First-principles data

Ti5Si3 (P63/mcm), (0001) surface, Mn5Si3-type structure, 15.3 Å slab, relaxed in the 1×1 cell, cut between atomic planes 1.28 Å apart, with Ti outermost on one side and Ti and Si on the other, on the side cut with Ti outermost, for the Ti atom 1.42 Å below the outermost atom / r2SCAN meta-GGA (remark: r2SCAN probably overstates the clean faces' magnetism) / z − z_bulk (z along the outward surface normal) -0.14 angstrom / magnitude of the lateral shift from the unrelaxed bulk position 0.01 angstrom / q_Bader 1.02 e / minimum Ti-Si distance 2.565 angstrom / local magnetic moment 0.61 μ_B
Al3V (#139), (101)-oriented surface, Al3Ti-type (D0_22), relaxed 1×1 slab of 17.0 Å, cut across a 0.85 Å interlayer spacing, Al termination on both faces, on one face the V site 1.62 Å under the topmost atom / r2SCAN meta-GGA (remark: r2SCAN probably overstates the clean faces' magnetism) / z − z_bulk (z along the outward surface normal) 0.00 angstrom / magnitude of the lateral shift from the unrelaxed bulk position 0.01 angstrom / q_Bader -0.05 e / minimum V-Al distance 2.618 angstrom / local magnetic moment 0.12 μ_B
Pt (#225), close-packed A-step edge (square microfacet) on the (111) face, unreconstructed monolayer-high step modeled by a (223) vicinal slab with 11.2 Å terraces, site-averaged over Pt having 9 neighbors within a radius of 3.32 Å / DFT (PBEsol) / outward displacement from the bulk position normal to the vicinal surface 0.00 angstrom / average relative bond-length change Δd/d_bulk -0.6 % / εd − EF (occupied states only) -2.80 eV
TiN (#225), close-packed A-type ledge, whose riser is a square microfacet, on the (111) face (titanium termination), unreconstructed, one layer high, from the vicinal (335) surface with terraces 9.5 Å wide, second lowest-energy edge termination in PBEsol at midway chemical potentials, whose least coordinated atom is Ti with 3 neighbours, with 0.33 more N atoms per period than the crystal and its terraces would have, mean over the Ti atoms with 3 neighbours within 2.53 Å / DFT (PBEsol) / outward displacement from the bulk position normal to the vicinal surface -0.13 angstrom / average relative bond-length change Δd/d_bulk -4.5 % / εd − EF (occupied states only) -2.56 eV
Ga2O3 (#12), (111)-oriented surface, β-gallia-type structure, axes b < c < a, β = 104°, 17.9 Å slab, relaxed in the 1×1 cell, cut between atomic planes 1.16 Å apart, with O outermost on both sides, on one of the slab's two faces, for the Ga atom 0.85 Å below the outermost atom / r2SCAN meta-GGA (remark: a lower structure may be missing) / z − z_bulk (z along the outward surface normal) -0.08 angstrom / magnitude of the lateral shift from the unrelaxed bulk position 0.38 angstrom / q_Bader 1.92 e / minimum Ga-O distance 1.801 angstrom
Co (#225), step-edge kink (close-packed B step with triangular microfacets) on the (111) facet, unreconstructed kinked (9 11 5) surface with 7.1 Å terraces and a kink every 6.1 Å, mean over Co sites with CN = 11 (r_cut = 2.94 Å) / DFT (PBEsol) / outward displacement from the bulk position normal to the vicinal surface 0.04 angstrom / average relative bond-length change Δd/d_bulk -0.3 % / εd − EF (occupied states only) -2.24 eV / local magnetic moment 1.63 μ_B
ScN (#225), (110)-oriented surface, 15.9 Å thick slab, relaxed (1×1) surface cell, cleaved between planes 1.59 Å apart, both surfaces terminated by Sc and N, Sc atom 0.01 Å below the topmost atom / r2SCAN meta-GGA / z − z_bulk (z along the outward surface normal) -0.11 angstrom / magnitude of the lateral shift from the unrelaxed bulk position 0.00 angstrom / q_Bader 1.79 e / minimum Sc-N distance 2.1 angstrom
ZnGaInO4 (#160), (0001)-oriented surface, cation-ordered R3m structure, 17.2 Å slab, relaxed in the 1×1 cell, cut between atomic planes 1.96 Å apart, with O outermost on one side and Ga and O on the other, on the side cut with O outermost, for the outermost O atom / r2SCAN meta-GGA (remark: a lower structure may be missing; may depend on the slab's thickness) / z − z_bulk (z along the outward surface normal) -0.22 angstrom / magnitude of the lateral shift from the unrelaxed bulk position 0.00 angstrom / q_Bader -1.12 e / minimum O-Zn distance 1.939 angstrom / local magnetic moment 0.20 μ_B
BeO (#186), (0001)-oriented surface, wurtzite structure, 21.9 Å slab, relaxed in the 1×1 cell, cut between atomic planes 1.65 Å apart, with Be outermost on one side and O on the other, on the side cut with O outermost, for the O atom 2.12 Å below the outermost atom / r2SCAN meta-GGA (remark: may depend on the slab's thickness) / z − z_bulk (z along the outward surface normal) -0.01 angstrom / magnitude of the lateral shift from the unrelaxed bulk position 0.00 angstrom / q_Bader -1.67 e / minimum O-Be distance 1.621 angstrom / local magnetic moment 0.07 μ_B
Al (#225), A-step kink (close-packed edge, square microfacet) on (111) terraces, unreconstructed kinked (9 7 13) surface with 9.5 Å terraces and a kink every 7.1 Å, mean over Al sites with CN = 9 (r_cut = 3.41 Å) / DFT (PBEsol) / outward displacement from the bulk position normal to the vicinal surface 0.01 angstrom / average relative bond-length change Δd/d_bulk -0.4 %
IrAl3 (P63/mmc), (0001) surface, Na3As-type structure, 15.5 Å slab, relaxed in the 1×1 cell, cut between atomic planes 1.24 Å apart, with Al outermost on both sides, for the outermost Al atom / r2SCAN meta-GGA (remark: r2SCAN probably overstates the clean faces' magnetism; may depend on the slab's thickness) / z − z_bulk (z along the outward surface normal) -0.07 angstrom / magnitude of the lateral shift from the unrelaxed bulk position 0.00 angstrom / q_Bader 1.19 e / nearest-neighbor Al-Al distance 2.548 angstrom / local magnetic moment 0.12 μ_B
ZrSi2 (#63), (101)-oriented surface, C49 structure, axes c < a < b, 13.0 Å slab, relaxed in the 1×1 cell, a cut that shares one atomic plane's atoms between the two sides, with Si outermost on one side and Zr and Si on the other, on the side cut with Si outermost, for the Si atom 0.26 Å below the outermost atom / r2SCAN meta-GGA (remark: may depend on the slab's thickness) / z − z_bulk (z along the outward surface normal) 0.10 angstrom / magnitude of the lateral shift from the unrelaxed bulk position 0.12 angstrom / q_Bader -0.88 e / nearest-neighbor Si-Si distance 2.34 angstrom
TaP (#109), (100)-oriented surface, NbAs-type structure, 16.6 Å slab, relaxed in the 1×1 cell, a cut that shares one atomic plane's atoms between the two sides, with Ta and P outermost on both sides, on one of the slab's two faces, for the P atom 1.52 Å below the outermost atom / r2SCAN meta-GGA (remark: r2SCAN probably overstates the clean faces' magnetism; the clean faces are a reconstruction, which may need heat to form) / z − z_bulk (z along the outward surface normal) 0.06 angstrom / magnitude of the lateral shift from the unrelaxed bulk position 0.17 angstrom / q_Bader -1.05 e / minimum P-Ta distance 2.472 angstrom
IrSi (#62), (101)-oriented surface, MnP structure type, b < a < c setting, 16.6 Å thick slab, 1×1 relaxation cell, cut across an interplanar spacing of 0.98 Å, both faces Si-terminated, for the Ir atom 0.40 Å beneath the outermost atom / r2SCAN meta-GGA / z − z_bulk (z along the outward surface normal) -0.09 angstrom / magnitude of the lateral shift from the unrelaxed bulk position 0.04 angstrom / q_Bader -1.09 e / minimum Ir-Si distance 2.453 angstrom
W (#229), kink in the [-111]-oriented step on the (211) surface, W atom with coordination number 7 (cutoff 3.28 Å) on the unreconstructed (15 7 10) vicinal surface, kink spacing 8.2 Å, terrace width 11.7 Å / DFT (PBEsol) / outward displacement from the bulk position normal to the vicinal surface -0.24 angstrom / average relative bond-length change Δd/d_bulk -4.0 % / εd − EF (occupied states only) -2.13 eV
Rh (#225), step edge parallel to [1-12] between (110) terraces, vicinal (5 3 -1), 4.4 Å terraces, step height 1 ML, no reconstruction, Rh site with CN = 10 for r_cut = 3.20 Å / DFT (PBEsol) / outward displacement from the bulk position normal to the vicinal surface 0.02 angstrom / average relative bond-length change Δd/d_bulk -0.4 % / εd − EF (occupied states only) -2.74 eV